First-principles data

r2SCAN run on PuMnGe in P6_3/mmc, #194 finished: atomic volume = 19.5 Å3/atom
r2SCAN run on BaSr6Mg in Amm2, #38 finished: atomic volume = 52.5 Å3/atom
r2SCAN run on Ta3RuRh2 in P4/mmm finished: atomic volume = 15.7 Å3/atom
r2SCAN run on LaMn2Si2B in P4/mmm finished: atomic volume = 15.7 Å3/atom